First-principles data

According to PBEsol ΔSCF on HSE06 geometries, an O atom (bonded to 2 Si at 1.64 to 1.67 Å with an angle of 122°; 4.5 Å from the defect's centre; 0.9 Å into the amorphous SiO2 from the interface at the Si face (0001) of 4H-SiC) at an O vacancy (charge 0; 3.0 Å into the amorphous SiO2 from the interface at the Si face (0001) of 4H-SiC) in a stack of nitrided SiO2 on the polar faces of 4H-SiC (remark: atoms' shifts narrowly missed their lab check; one small model of the interface) has a defect-induced shift in the O 1s binding energy of the same atom of -0.03 eV, an O 1s initial-state shift referenced to the same atom without the defect of -0.04 eV and a core-hole screening contribution to the O 1s shift with respect to the same atom in the absence of the defect of 0.01 eV.
At the HSE06 ΔSCF level, an O atom (bonded to 2 Si at 1.64 to 1.68 Å with an angle of 143°; 5.7 Å from the defect's centre; 0.1 Å into the Si0.75Ge0.25 from the Si0.75Ge0.25/SiO2 interface at the channel's upper face) at interstitial H (charge -1; 1.4 Å into the amorphous SiO2 from the Si0.75Ge0.25/SiO2 interface at the channel's upper face) in a stack of HfO2/SiO2 on Si0.75Ge0.25(001) strained to Si (remark: atoms' shifts narrowly missed their lab check; one small model of the interface; the alloy is an ordered stand-in; includes this model's interface dipole) shows a ΔBE of O 1s (reference: mean line inside the a-SiO2 on top of the channel, defect absent) of -1.41 eV.
At the LAK ΔSCF on r2SCAN geometries level, an O atom (neighbours Ga at 1.87 Å (which has 4 O), Zn at 1.96 Å (4 O), Zn at 1.99 Å (4 O), Zn at 2.12 Å (4 O); 3.94 Å from the defect) at an O vacancy (charge +2; the missing O was bonded to 2 In and 2 Zn; nearest metals In at 2.0 Å, Zn at 2.4 Å, In at 2.5 Å, Zn at 3.2 Å and Zn at 3.3 Å) in a-In–Ga–Zn–O with cation ratio In:Ga:Zn = 1:1:2 (remark: not checked against measurements; a learned potential made the glass; includes a lasting rearrangement of the glass; without the cell's charged background, about 0.2 eV higher per unit of positive charge) shows an oxygen 1s core-level binding energy minus its mean value in the film without defects of 0.83 eV.
According to LAK ΔSCF on r2SCAN geometries, an O atom (neighbours Ga at 1.88 Å (which has 4 O), In at 2.21 Å (6 O), In at 2.22 Å (6 O), In at 2.36 Å (6 O)) in amorphous indium-gallium oxide (1:1 In:Ga) (quenched structure 3, no defects) (remark: not checked against measurements; a learned potential made the glass) has an oxygen 1s core-level binding energy minus its mean value in the film without defects of 0.47 eV.
At the PBEsol ΔSCF on r2SCAN geometries level, N on O's site next to a vacancy of O in InGaZnO4 (P2/m) (Ga and Zn ordered in rows, charge -1, on the O site with 2 Ga at 1.88 to 2.15 Å and 2 Zn at 1.97 Å and the O site with 2 Ga at 1.90 Å and 2 Zn at 1.99 to 2.34 Å, atom: O with 2 Ga at 1.85 to 2.29 Å and 2 Zn at 1.93 to 2.03 Å, 2.8 Å from the defect) (remark: such values missed their lab check) shows an O 1s XPS chemical shift vs. the equivalent site in the defect-free crystal of -0.82 eV and an O 1s binding energy minus its site-averaged value in the defect-free lattice of -0.72 eV.
At the LAK ΔSCF on r2SCAN geometries level, an O atom (neighbours Zn at 1.92 Å (which has 4 O), Zn at 1.92 Å (4 O), In at 2.24 Å (5 O), In at 2.44 Å (6 O)) in amorphous In-Zn oxide (In:Zn = 1:1) (defect-free, quenched sample 2) (remark: not checked against measurements; a learned potential made the glass) shows an oxygen 1s core-level binding energy minus its mean value in the film without defects of 0.16 eV.
According to PBEsol ΔSCF on r2SCAN geometries, the (Vac_Ti + H_i) complex in antiferrodistortive SrTiO3 (charge -3, atom: O with 1 H at 0.98 Å, 1 Ti at 2.02 Å and 4 Sr at 2.56 to 2.85 Å, 1.0 Å from the defect) (remark: such values missed their lab check) has an O 1s XPS chemical shift vs. the equivalent site in the defect-free crystal of 1.15 eV and an O 1s binding energy minus its site-averaged value in the defect-free lattice of 1.14 eV.
According to r2SCAN ΔSCF, an O atom (neighbours Ga at 1.88 Å (which has 4 O), Zn at 1.94 Å (4 O), In at 2.22 Å (5 O), In at 2.52 Å (6 O); 2.63 Å from the defect) at an O vacancy holding one H (charge +1; as H on metal; the missing O was bonded to 2 In, 1 Ga and 1 Zn; nearest metals Ga at 2.0 Å, Zn at 2.2 Å, In at 2.4 Å, In at 2.6 Å and In at 2.8 Å) in a-In–Ga–Zn–O with cation ratio In:Ga:Zn = 4:1:1 (remark: not checked against measurements; a learned potential made the glass; without the cell's charged background, about 0.2 eV higher per unit of positive charge) has an oxygen 1s core-level binding energy minus its mean value in the film without defects of 0.89 eV.
According to LAK ΔSCF on r2SCAN geometries, an O atom (neighbours Ga at 1.83 Å (which has 4 O), Ga at 1.91 Å (5 O), Ga at 1.94 Å (5 O)) in amorphous Ga2O3 (defect-free, quenched sample 3) (remark: not checked against measurements; a learned potential made the glass) has an oxygen 1s core-level binding energy minus its mean value in the film without defects of -0.25 eV.
At the PBEsol ΔSCF on r2SCAN geometries level, the (Cl_O + H_i) complex in α-Al2O3 (charge +2, atom: O with 1 H at 0.99 Å and 3 Al at 1.86 to 2.10 Å, 1.0 Å from the defect) (remark: such values missed their lab check) shows an O 1s binding energy shift with respect to the pristine bulk of 2.14 eV.
At the PBEsol ΔSCF on r2SCAN+rVV10 geometries level, an O atom (in a molecule with no bond to the surface; bonded to P; accepting 2 H bonds from O) of intact adsorbed BuPO3H2 on amorphous SiO2 with 4.1 OH per nm² (coverage 0.69 per nm²) (remark: not checked against measurements; one small patch, and a learned potential made the glass; the surface is metastable, as it has a lower form) shows a core-level O 1s binding-energy shift (relative to O bonded to P in gaseous BuPO3H2) of 0.40 eV.
At the HSE06 ΔSCF level, an O atom (bonded to 3 Hf at 2.03 to 2.11 Å; 2.6 Å from the defect's centre; 5.2 Å into the amorphous HfO2 from the interface) at an O vacancy (charge 0; 4.2 Å into the amorphous HfO2 from the interface) in a stack of HfO2/Si(001) (remark: atoms' shifts narrowly missed their lab check; one small model of the interface) shows an O 1s BE shift (reference: mean peak position inside the amorphous HfO2, defect absent) of 0.31 eV.